DFT results

Calculations on AcCrPuO6 [P-31c] with r2SCAN+U yield a depth of the other spin channel's band edge below the valence band maximum of 1.02 eV and an energy of the other spin channel's band edge above the conduction band minimum of 0.89 eV.